DFT results

According to SCAN+rVV10, the Hf3NbAl2 (11-20) surface (P-3m1, no. 164) (9.5 Å thick) has a density of states N(E) averaged over approximately EF ± 0.2 eV of 0.793 states/eV per atom.